According to r2SCAN, a neutral scandium antisite on the titanium site (ScTi) in TiScN (space group Pnma) (24-atom cell) has an average outward displacement of the defect's nearest neighbors of 0.042 Å and a maximum atomic displacement in the host lattice of 0.059 Å.